Calculated properties

rhombohedral Bi2Se3 in R-3m, Ni on Bi's site
functional: r2SCAN+rVV10
minimum Ni–Se interatomic distance in charge state -1: 2.57 Å
off-center displacement of Ni (charge state -1): 0.25 Å